* LiBaP [P63/mmc], calculated at 300 K: r2SCAN+rVV10 lattice thermal conductivity (a) 3.6 W/(m K), lattice thermal conductivity (b) 3.6 W/(m K), lattice thermal conductivity (c) 3.2 W/(m K)
* BaMgS2 [Pmmn], calculated at 300 K: r2SCAN+rVV10 lattice thermal conductivity 3.7 W/(m K), isotopically pure lattice thermal conductivity 3.7 W/(m K), lattice thermal conductivity in 100 nm grains 2.5 W/(m K), lattice thermal diffusivity 2.4 mm²/s, isochoric heat capacity 1.52 MJ/(m³ K), heat capacity weighted anharmonic linewidth percent of frequency 2.4
* trivanadium tetrasulfide (V3S4) [P63/m], calculated at 300 K: r2SCAN lattice thermal conductivity 5.4 W/(m K), isotopically pure lattice thermal conductivity 5.4 W/(m K), lattice thermal conductivity in 100 nm grains 3.7 W/(m K), lattice thermal diffusivity 2.7 mm²/s, isochoric heat capacity 1.98 MJ/(m³ K), heat capacity weighted anharmonic linewidth percent of frequency 1.2
* CoAsO4 [I41md], calculated at 600 K: r2SCAN+U lattice thermal conductivity (a) 12 W/(m K), lattice thermal conductivity (b) 12 W/(m K), lattice thermal conductivity (c) 23 W/(m K)
* Y3GaS6 [Cmc21], calculated at 600 K: r2SCAN lattice thermal conductivity 1.8 W/(m K), isotopically pure lattice thermal conductivity 1.8 W/(m K), lattice thermal conductivity in 100 nm grains 1.4 W/(m K), lattice thermal diffusivity 1.0 mm²/s, isochoric heat capacity 1.76 MJ/(m³ K), heat capacity weighted anharmonic linewidth percent of frequency 3.4
* γ-lithium orthothiophosphate, calculated at 300 K: r2SCAN lattice thermal conductivity 4.6 W/(m K), isotopically pure lattice thermal conductivity 4.6 W/(m K), lattice thermal conductivity in 100 nm grains 2.9 W/(m K), lattice thermal diffusivity 2.6 mm²/s, isochoric heat capacity 1.75 MJ/(m³ K), heat capacity weighted anharmonic linewidth percent of frequency 2.0
* Be2Ge2AsP3 [C2], calculated at 300 K: r2SCAN lattice thermal conductivity (a) 54 W/(m K), lattice thermal conductivity (b) 50 W/(m K), lattice thermal conductivity (c) 51 W/(m K)
* tolbachite (cupric chloride), calculated at 300 K: r2SCAN+rVV10 lattice thermal conductivity 5.2 W/(m K), isotopically pure lattice thermal conductivity 5.2 W/(m K), lattice thermal conductivity in 100 nm grains 3.8 W/(m K), lattice thermal diffusivity 2.8 mm²/s, isochoric heat capacity 1.82 MJ/(m³ K), heat capacity weighted anharmonic linewidth percent of frequency 4.2; vs measured: thermal conductivity 5.4 W/(m K) (monoclinic, polycrystal, 298 K)
* BiSbTe [Pnma], at 600 K: r2SCAN+rVV10 lattice thermal conductivity 0.58 W/(m K), isotopically pure lattice thermal conductivity 0.59 W/(m K), lattice thermal conductivity in 100 nm grains 0.51 W/(m K), lattice thermal diffusivity 0.47 mm²/s, isochoric heat capacity 1.25 MJ/(m³ K), heat capacity weighted anharmonic linewidth percent of frequency 6.0
* Cs4CaMg3F12 [R-3m], calculated at 600 K: r2SCAN lattice thermal conductivity 1.1 W/(m K), isotopically pure lattice thermal conductivity 1.1 W/(m K), lattice thermal conductivity in 100 nm grains 1.0 W/(m K), lattice thermal diffusivity 0.47 mm²/s, isochoric heat capacity 2.39 MJ/(m³ K), heat capacity weighted anharmonic linewidth percent of frequency 8.0
* strontium nitride (Sr3N2) [R-3], calculated at 300 K: r2SCAN lattice thermal conductivity 3.2 W/(m K), isotopically pure lattice thermal conductivity 3.2 W/(m K), lattice thermal conductivity in 100 nm grains 2.3 W/(m K), lattice thermal diffusivity 2.0 mm²/s, isochoric heat capacity 1.58 MJ/(m³ K), heat capacity weighted anharmonic linewidth percent of frequency 3.7
* Ca4NF5 [Immm], at 300 K: r2SCAN lattice thermal conductivity (a) 6.9 W/(m K), lattice thermal conductivity (b) 3.8 W/(m K), lattice thermal conductivity (c) 3.1 W/(m K)